Calculated properties

formula  symmetry  case  method  remark  result
Ag8 Ba3  P-6m2  -  r²SCAN, for the best-conducting or the mean polarisation  above a zero of ε1 at 3.84 eV that is too damped to count  lowest plasmon excitation energy (polarization-averaged or polarized along the best-conducting direction) 7.69 eV
Nb1 O4 Sr2(101) surface  I4/mmm  -  r²SCAN+rVV10  -  surface energy per unit area 1.04 J m⁻²
2H-chromium disulfide  -  -  HSE06+D3  -  calculated electronic band gap 0.89 eV
C3 Nb4 S1  P63/mmc  -  r2SCAN  -  total magnetic moment per atom 0.00 Bohr magnetons per atom
ordered Ba0.5Sr0.5Cu2O4  Cmmm  temperature: 300  Boltzmann equation in r²SCAN  -  Tr(κL)/3 at room temperature from DFT (r2SCAN) and the Boltzmann transport equation 11.55 W/mK; lattice thermal conductivity along the least conductive direction at room temperature (r2SCAN) 3.04 W/mK; κph anisotropy (most conductive over least conductive direction) at room temperature in r2SCAN 8.9; mean relative phonon linewidth at room temperature (r2SCAN) 1.6 %; relative coherence contribution to the lattice thermal conductivity at room temperature (BTE, r2SCAN) 3.86 %
Hg1 Te2  P3221  -  r²SCAN+rVV10  -  formation energy -0.08 eV/atom
Cs1 O8 Ta3(01-12) surface  R-3c  -  r2SCAN  -  ionization energy 6.14 eV
Cs2TiMo3O12  P321  -  r2SCAN  -  calculated minimum direct energy gap 3.52 eV
ZrNb2WO4(AsO4)4  P4  -  r2SCAN  -  volume per atom 12.7 Å³/atom
Ge4 In3 Rh3(211) surface  Im-3m  -  r2SCAN  -  E_vac − EF 4.32 eV
Al3 Au1 Cs4 Fe3 H18  P2/m  -  r²SCAN+rVV10  -  volume per atom 16.4 Å³/atom
ordered Sn0.2Ge0.8Te  R3m  -  HSE06  -  calculated electronic band gap 0.63 eV
Hf1 Ni1 Si1  P-62m  -  r2SCAN  -  calculated electronic band gap 0.00 eV
Mo3 Ta1  Immm  -  r2SCAN  -  D_calc 12.05 g/cm³; energy relative to competing phases 10 meV atom⁻¹; E_coh 6.34 eV/atom; DOS(EF) 0.43 per eV per atom
In1 Li1 Pd1 Ti1  F-43m  temperature: 300  r2SCAN  -  lattice contribution to the thermal conductivity at room temperature, maximized over direction (Boltzmann equation, r2SCAN functional) 8.54 W/mK; isotope-pure κph at room temperature, averaged over directions (BTE, r2SCAN) 8.75 W/mK; τ_4ph⁻¹/τ_tot⁻¹ for heat-carrying modes (r2SCAN-BTE, T = 300 K) 8.1 %; phonon MFP at 50% of cumulative κL at room temperature from the Boltzmann transport equation with r2SCAN 69.5 nm; lattice contribution to the thermal conductivity along a at room temperature (Boltzmann transport, r2SCAN functional) 8.54 W/mK; component of the lattice thermal conductivity tensor along b at room temperature (DFT-r2SCAN, BTE) 8.54 W/mK
Al6 Fe8 Os1 Si9  P-1  -  r2SCAN  -  shear modulus 130 GPa; Young's modulus 317 GPa
ordered LiInTe0.5S1.5  C2  -  r²SCAN+rVV10  -  shear modulus 16 GPa; Young's modulus 43 GPa
VO2F  Cc  (310) surface  r2SCAN  may be polar  surface energy per unit area 0.45 J m⁻²
Be1 Cl2 Ge1 S2  I41/a  temperature: 300  r2SCAN  -  r2SCAN BTE lattice thermal conductivity along c at room temperature 0.84 W/mK
ordered KMg0.75Zn0.25As  P-42m  -  r2SCAN  -  total magnetic moment per atom 0.00 Bohr magnetons per atom
BaZn3S4  I-42m  -  r2SCAN  -  hydrostatic piezoelectric coefficient dh 0.0 pC/N; max. piezoelectric shear coefficient d_shear 12.9 pC/N; highest piezoelectric coupling k² for thickness-shear vibration 3.4 %; piezoelectric sensing figure of merit of a clamped film 2.8 GV/m
Au1 Cu2 Ta1 Te4  P-42m  carriers: holes  PBEsol, with the gap widened to HSE06's  -  ion-clamped dielectric constant (Eg increased to the HSE06 value) 9.0; static permittivity εs (HSE06-corrected band gap) 9.6
Ag1 Au3 K3  Cmcm  -  r2SCAN  -  hyperbolic bandwidth 0.48 eV; C* value in CIELAB colour space 3; L* 69; a* 2; b* (yellowness/blueness) -1; lowest plasma energy Ep over electric-field directions 2.40 eV
Ba2 O6 Sb1 Sn1  P4/mmm  -  r²SCAN+rVV10  -  formation energy -2.41 eV/atom